Computed values

| Compound | Case | Method | Remark | Result |
|---|---|---|---|---|
| 2×1-reconstructed Si(100) with each dimer atom terminated by one H | reaction Si-H* + Hf(MeCp)2Me(OMe) → Si-Hf(MeCp)2(OMe)* + CH4 (ligand exchange on a hydrogen-ended surface), lateral cell area of 1.18 nm² | transition-state theory on ωB97M-V//r2SCAN+rVV10 | not checked against measurements | log10 of the surface reaction rate constant in s⁻¹, starting from the adsorbed state, at 100 °C -8.3; log10 of the surface reaction rate constant in s⁻¹, starting from the adsorbed state, at 200 °C -3.7; log10 of the surface reaction rate constant in s⁻¹, starting from the adsorbed state, at 300 °C -0.7; log10 of the surface reaction rate constant in s⁻¹, starting from the adsorbed state, at 400 °C 1.4 |
| α-cristobalite SiO2(101) with 4.9 single silanols per nm² | reaction O-Hf(C5H5)(NMe2)2* → O-Hf(C5H5)(NMeCH2)* + HNMe2 (hydrogen transfer between ligands; following O-H* + HfCp(NMe2)3 → O-Hf(C5H5)(NMe2)2* + HNMe2; the grafted Hf is bonded to one O of the surface), 1.63 nm² cell | transition-state theory on RPBE//r2SCAN+rVV10 | not checked against measurements | base-10 logarithm of the barrier-crossing rate constant in s⁻¹ at 100 °C -5.7; base-10 logarithm of the barrier-crossing rate constant in s⁻¹ at 200 °C -1.8; base-10 logarithm of the barrier-crossing rate constant in s⁻¹ at 300 °C 0.8; base-10 logarithm of the barrier-crossing rate constant in s⁻¹ at 400 °C 2.6 |